Computed values

An O atom (neighbours Zn at 1.93 Å (which has 4 O), Zn at 2.05 Å (5 O), Zn at 2.05 Å (6 O), In at 2.12 Å (6 O)) in amorphous In-Zn oxide (In:Zn = 1:1) (defect-free, quenched sample 6, 1 eV broadening, energy scale calibrated to ZnO's measured peak) was studied in r2SCAN with half a core hole (remark: such values missed their lab check; a learned potential made the glass), where its leading-edge position of the O K-edge XAS at σ_abs = 0.25 Mb equals 531.76 eV, its centroid energy of the O K-edge absorption spectrum between 528 and 548 eV equals 538.87 eV, its O K-edge NEXAFS peak position (1st of 2) equals 535.1 eV and its energy of the 2nd of 2 peaks in the O K-edge XANES equals 538.3 eV. Within r2SCAN with a full core hole, an O atom (neighbours Ga at 1.87 Å (which has 5 O), Zn at 1.91 Å (4 O), Zn at 1.96 Å (4 O)) in amorphous Ga-Zn-O with Ga:Zn = 1:5 (undefected host, quenched structure no. 1, broadening width 1 eV, energies corrected to reproduce the experimental peak in ZnO) (remark: not checked against measurements; a learned potential made the glass) is found to have a height of the only peak in the O K-edge absorption cross-section of 1.24 Mb. Within DFT (LDA), layered hexagonal phase of ZnO with zirconium on 2.08% of the cation sites and a compensating cation-vacancy concentration of 2.08% of those sites, constrained to stay flat (cell and ions relaxed to zero stress, single Zn46ZrO48 SQS cell) (remark: not checked against measurements) is found to have a ΔE vs. wurtzite (B4) of 97.1 meV per formula unit. An O atom (bonded to 2 Al at 1.75 to 1.91 Å and 1 In at 2.21 Å; 2.5 Å from the defect's centre; 0.9 Å into the amorphous Al2O3 from the interface) at an O vacancy (charge 0; 0.1 Å into the amorphous In3GaZn2O8 from the interface) in a stack of Al2O3 on In3GaZn2O8 (both amorphous) was studied in PBEsol ΔSCF on HSE06 geometries (remark: atoms' shifts narrowly missed their lab check; one small model of the interface; not converged with the cell's size), where its ΔBE(O 1s) vs. the interior mean of defect-free amorphous Al2O3 equals -0.52 eV, its O 1s core-level shift in the initial-state approximation, relative to the average for atoms inside the amorphous Al2O3 in the absence of the defect equals 0.32 eV and its core-hole relaxation contribution to the O 1s chemical shift vs. the defect-free a-Al2O3 interior average equals -0.84 eV. Within HSE06 on r2SCAN geometries, bulk AlN (P63mc) in which silicon occupies 6.25% of the aluminum positions (impurity density 3.0×10²¹ cm⁻³) (neutral impurities periodically arranged on sites of 3m symmetry, undoped crystal's r2SCAN cell dimensions, no spin-orbit interaction) (remark: not checked against measurements; another form is close in energy, and other methods may prefer it; its carriers are neither clearly free nor bound) is found to have a doping-induced valence band edge shift (aligned at the host cores) of -0.066 eV, a Bloch character retained by the valence band edge of 95 % and an atom-projected weight of Si at the valence band edge EV of 0.8 %. Within DFT-r2SCAN, an O atom (of a hydroxyl; neighbours Ga at 1.88 Å (which has 4 O), Ga at 1.95 Å (5 O); H at 1.011 Å; 1.01 Å from the defect) at interstitial H (charge +1; as a hydroxyl; nearest metals Ga at 2.3 Å, Ga at 2.5 Å, Ga at 2.5 Å, Ga at 2.9 Å and Zn at 3.0 Å) in non-crystalline In–Ga–Zn oxide with [In]:[Ga]:[Zn] = 2:3:1 (remark: such values missed their lab check; a learned potential made the glass; includes a lasting rearrangement of the glass) is found to have an oxygen-17 quadrupolar coupling C_Q of 5.88 MHz and a quadrupolar asymmetry of 0.18. Within ωB97M-V/C-PCM//B3LYP-D4, the reaction of water with Ge(OH)F2-OSiH3 (SiGe oxide cluster model) that breaks the Ge–O bond in aqueous solution (associative pathway in pure water, 3 extra explicit H2O) (remark: this method missed its lab check; no saddle was found, so a constrained structure stands in for it; in ωB97M-V/SMD it lies below a neighboring minimum, so is no barrier from that side) is found to have an activation free energy from the separated reactants to the first transition state (Ge–O bond formation) at 25 °C of 14.5 kJ mol⁻¹. Within transition-state theory on rev-vdW-DF2//r2SCAN+rVV10, the etch step CH3Cl(g) → CH3 (on 1 Si) + Cl (on 1 Si) (CH3Cl breaking its C-Cl bond) on clean Si(111) (2×2) surface with adatoms and rest atoms (1.54 nm² surface cell) (remark: not checked against measurements) is found to have a lg(r/s⁻¹) per free surface site at 25 °C, starting from the gas at a pressure of 1 Torr of 0.3, a lg(r/s⁻¹) per free surface site at 250 °C, starting from the gas at a pressure of 1 Torr of 1.0, a lg(r/s⁻¹) per free surface site at 600 °C, starting from the gas at a pressure of 1 Torr of 1.6, a log10 of the unimolecular rate constant in s⁻¹ at 25 °C, adsorbed state to transition state of 4.6, a log10 of the unimolecular rate constant in s⁻¹ at 250 °C, adsorbed state to transition state of 7.5 and a log10 of the unimolecular rate constant in s⁻¹ at 600 °C, adsorbed state to transition state of 9.1. Pd diffusion via vacancies in Al3Ru2 (I4/mmm, no. 139) (starting from Pd_Al + V_Al, lowest-energy pair with Pd moved to the Ru site) was studied in optB86b-vdW on r2SCAN geometries (remark: the same calculation in r2SCAN missed its lab check; an upper bound), where its Ea for diffusion at constant cv equals 0.76 eV. Within DFT-r2SCAN, hydrogen interstitial close to the amorphous La2O3/amorphous SiO2 interface (site 3.1 Å deep on the a-La2O3 side of interface 1, coordination 1 La + 1 O for q = +1, 3 La for q = -1, EF at the a-La2O3 VBM, chemical potential from molecular H2) (remark: one site in one model; the H stays a proton, with its electrons on the stack's own atoms; not checked against measurements) is found to have a defect formation energy E_f for q = 0 of 0.99 eV. Within DFT-r2SCAN, As incorporated on the Te sublattice (AsTe) in zinc blende CdTe (F-43m, no. 216) (charge -1, atom: Te with 4 Cd at 2.82 to 2.89 Å, 4.6 Å from the defect) is found to have a Te Bader charge q (ground state) of -0.60 e and a Δq_Bader(Te) relative to the pristine bulk of 0.00 e. Within PBEsol on HSE06 geometries, an Al–O defect pair (AlSi–ON) in sinoite (Si2N2O) (charge -1, spin 1/2, about C1 symmetry, nucleus: N with 3 Si at 1.72 to 1.74 Å, 1.74 Å from the atom with the most spin) (remark: this charge is never the stable one) is found to have a ¹⁴N isotropic hyperfine coupling constant of 25.3 MHz, a nitrogen-14 anisotropic hyperfine parameter (A∥ − a)/2 of 3.14 MHz, a quadrupolar coupling constant CQ for nitrogen-14 of -1.97 MHz and a Voronoi spin population of the atom of 0.066 electrons. [Ge(C3H4O3)(OH)3]⁻ in aqueous solution (trigonal bipyramidal, singlet, ligand bound by 1 alcohol O and 1 carboxyl O; ligand, in any protonation state: L-lactate) was studied in B3LYP-D4/C-PCM with 12 explicit outer waters, where its mean bond length from Ge to the ligand's alcohol O equals 1.823 Å, its mean length of the Ge–O bonds to the ligand's carboxyl donors equals 2.027 Å, its mean Ge–OH bond distance equals 1.818 Å, its number of H-bonds donated by the solute to the outer waters equals 3 and its nHB accepted from outer-shell waters equals 7. Within r2SCAN+rVV10, the etch reaction PbF2(s) + 2 PMe3(g) → PbF2(PMe3)2(g) of bulk crystalline PbF2 (Fm-3m) is found to have an overall energy of reaction per atom etched of 0.92 eV. Within rev-vdW-DF2, Al(Me-amd)I2 adsorbed on Al-terminated Ni2Al3(10-11) (Me-amd: N,N'-dimethylacetamidinate) (remark: an adsorbate has partly split; some starts fell apart, so it may be short-lived) is found to have an adsorption-induced change in zero-point energy of 0 eV, a q_ads (Bader) of -2.67 e, a ΔΦ_ads at an area of 1.21 nm² per adsorbate of -0.10 eV and a highest unscaled harmonic adsorbate frequency ω_max of 3013 cm⁻¹. Within RPBE ΔSCF on r2SCAN+rVV10 geometries, an S atom (bonded to 4 W of the surface) of reacted COS (split into CO (on W) and S (on W)) on bare W(110) (coverage 0.88 per nm²) (remark: not checked against measurements; other products may be lower) is found to have a S 2p3/2 binding energy shift relative to S bonded to C in gas-phase COS (work function of the adsorbate-free surface added) of -3.93 eV. Within r2SCAN+rVV10, the reaction Ta-O + HBr → Ta-Br + H-O of one molecule with one Ta-O bond in amorphous Ta2O5 (at one 1.9 Å bond picked for a low transition state and for a low product, with the attacked Ta bonded to 5 O, and the leaving O to 2 Ta at an angle of 147° to the bond, before the molecule comes) (remark: a learned potential made the glass) is found to have a Bader atomic charge Q of the attacked tantalum centre of 2.93 e and a net atomic charge of the leaving O from Bader analysis of -1.17 e. polar orthorhombic (Pca21) ZrO2 with Sc on 6.25% of the cation sites and W on 3.12% of the cation sites (stress-free, one quasi-random Zr29Sc2WO64 cell) was studied in DFT-HSE06, where its mean static dielectric constant at fixed strain equals 25.7, its static relative permittivity εr along the long axis a at constant strain equals 21.1, its constant-strain static dielectric constant, b-axis component equals 27.8 and its static k value along the polar c axis at fixed strain equals 28.2. Within RPBE at r2SCAN's lattice, a Si–vacancy defect pair (SiAl–VN) in wurtzite AlN (P63mc, no. 186) (0 charge state, C_3v configuration) is found to have an average Si–N bond length over 3 bonds to the defect Si of 1.834 Å. the 6-cation-layer unsupported (101) slab of anatase TiO2 (space group I41/amd) ((2×1) slab cell, clean, 1 Ta-for-Ti and 1 N-for-O substitutions per 39 Å² surface unit cell, dopants at the slab centre) was studied in r2SCAN+rVV10 (remark: not checked against measurements), where its average bond-vector change from doping in the 1-from-surface cation layer, both-face mean equals 0.01 Å, its average bond-vector change from doping in the 2-from-surface cation layer, both-face mean equals 0.02 Å and its average bond-vector change from doping in the 3-from-surface cation layer, both-face mean equals 0.06 Å. Within DFT-r2SCAN, a W–H defect pair (W_Hf–H_i) in ordered Hf0.5Zr0.5O2 (Pc, no. 7) (polar orthorhombic phase, Hf and Zr in alternate (001) planes, charge +1, C1 symmetry, local vibrational mode: the highest of 3, mainly a stretch of O-H) is found to have a single-mode anharmonic fundamental ν01 of 3376 cm⁻¹, an anharmonic v = 0 → 2 transition wavenumber of 6556 cm⁻¹, an anharmonic fundamental frequency with H replaced by D of 2494 cm⁻¹, a ν(H)/ν(D) (anharmonic) of 1.354 and a relative anharmonic shift from the harmonic wavenumber of -5.2 %. a perovskite SrZrO3 supercell of 8 formula units with 2 Sr replaced by Bi and another 1 Sr removed (most favorable arrangement found, cell and ions relaxed, space group Pm, pseudo-cubic axes with a ≤ b ≤ c, monodomain fixed-strain response at 0 K) was studied in DFT (LDA) (remark: the same calculation in r2SCAN+rVV10 missed its lab check; the cell is polar, so this may be a frozen ferroelectric's response), where its smallest principal component of the static permittivity tensor equals 30.9, its median eigenvalue of the static permittivity tensor εs equals 39.2 and its largest eigenvalue of the static dielectric tensor equals 46.1. Within HISS, Cu incorporated on the La sublattice (CuLa) in hexagonal La2O3 (P-3m1, no. 164) (spin magnetic moments of 2 and 1 μB in charge states +2 and +1, respectively) (remark: it has rearranged away from the named sites; the same atoms are lower as another defect; such values missed their lab check) is found to have a vertical emission energy for radiative electron capture at charge state +2 of 3.58 eV. Within LAK on r2SCAN geometries, ZnTe (space group F-43m) doped with 2.8×10²⁰ cm⁻³ Li occupying 1.56% of the Zn sublattice (periodic doping, neutral charge state, lattice vectors held at pristine r2SCAN+rVV10 values, SOC off) (remark: the same calculation in HSE06 missed its lab check) is found to have an optical band gap widening of 0.189 eV, a m*_opt (holes) of 0.532 m0 and an unscreened plasma frequency of 0.849 eV. Within r2SCAN+rVV10, Mg-substituted wurtzite ZnS (50% cation-site substitution) (zero external stress, single Zn24Mg24S48 SQS cell, concerted ferroelectric switching via layered hexagonal geometry) is found to have a transition-state cell volume normalised by the number of cation sites of 40.18 Å³, a c/a ratio at the saddle point of 1.331 and a computed bandgap energy (at the transition state) of 2.3 eV. a free-standing (101) film of 6 cation layers cut from rutile (P42/mnm) TiO2 (2×1 cell, with 1 × (3 O replaced by 2 N) on each face per 50 Å² cell) was studied in r2SCAN+rVV10 (remark: not checked against measurements), where its d_1,2 (cation layers numbered from the surface, mean of both surfaces) equals 2.391 Å, its d_2,3 (cation layers numbered from the surface, mean of both surfaces) equals 2.428 Å and its d_3,4 (cation layers numbered from the surface, mean of both surfaces) equals 2.534 Å. A N–vacancy defect pair (NO–VGa) in beta-Ga2O3 (C2/m, no. 12) (CN(Ga site) = 4 O at 1.84 Å on average, CN(O site) = 3 Ga at 1.91 Å on average, total moment 1 μ_B in the +3 charge state and 0 μ_B in the +2 charge state, using the metastable structure of the +2 charge state) was studied in HISS + one-dimensional multiphonon theory with HSE06 coupling (remark: one charge is never the lowest (negative U); the same atoms are lower as another defect; it has rearranged away from the named sites; near or past the s-wave limit, so it only shows fast capture; such values missed their lab check badly, and real capture can be far faster), where its direct non-radiative multiphonon capture cross-section for electrons at room temperature, defect initially in charge state +3 equals 4e-13 cm². Within RPBE//rev-vdW-DF2, AlH3(N(CH3)3) adsorbed on Al-terminated γ-TiAl(110) precovered with 17.5 Al per nm² (surface cell area 1.37 nm²) (remark: the same calculation in rev-vdW-DF2 missed its lab check on clean surfaces) is found to have an adsorption energy (negative values indicate binding) of -0.52 eV and a coverage-induced change in adsorption energy from the clean surface (positive if weaker) of 0.51 eV. Within HSE06 on r2SCAN geometries, an O atom (bonded to 1 In and 3 Ga; to 3 Ga without the defect; 3.61 Å from the defect) at an O vacancy holding two H (charge +2; as one H on metal and a hydroxyl; the missing O was bonded to 2 In and 1 Ga; nearest metals Ga at 1.9 Å, In at 2.3 Å, In at 2.4 Å, In at 3.4 Å and Ga at 3.5 Å) in amorphous In-Ga-O with In:Ga = 1:2 (remark: such values missed their lab check; a learned potential made the glass; includes a lasting rearrangement of the glass) is found to have an oxygen-17 quadrupolar coupling C_Q of -5.54 MHz. Within LAK on r2SCAN geometries, an O atom (bonded to 2 In and 1 Ga; 3.89 Å from the defect) at an O vacancy with one H 2.6 Å away (charge -1; as H on metal; the missing O was bonded to 3 In; the metals nearest to the vacant site are In at 1.7 Å, In at 1.8 Å, In at 2.3 Å, In at 3.1 Å and Ga at 3.4 Å) in amorphous In-Ga-Zn oxide (In:Ga:Zn = 2:1:1) (remark: such values missed their lab check; a learned potential made the glass; it may ionize in a larger cell; metals trap two of the electrons, and in HSE06 such forms are almost never as stable as charge +1) is found to have an oxygen-17 quadrupolar coupling C_Q of 3.29 MHz. GaN(0001), with NH2 on three in four of the top Ga atoms and NH3 on the rest, after adsorbing 1.9 HCl per nm² (1.05 nm² cell) was studied in HSE06//r2SCAN+rVV10 (remark: a rebuilt layer, which a real surface needn't reach; the polar slab has an unscreened field), where its valence-band maximum (VBM) of the upper half-slab on the absolute vacuum scale equals -6.50 eV and its lowest unoccupied eigenvalue of the upper half of the slab, aligned to the vacuum level equals -2.30 eV. Within HSE06 on r2SCAN geometries, the 96 O atoms in amorphous In-Zn-O with In:Zn = 2:1 (defect-free quenched configuration #8) (remark: such values missed their lab check; a learned potential made the glass) is found to have a site-averaged absolute value of C_Q for ¹⁷O (all O sites) of 3.00 MHz, a mean absolute ¹⁷O quadrupolar coupling constant C_Q over the 23 sites coordinated by 3 metal atoms of 4.77 MHz and a mean absolute ¹⁷O quadrupolar coupling constant C_Q over the 73 sites coordinated by 4 metal atoms of 2.44 MHz.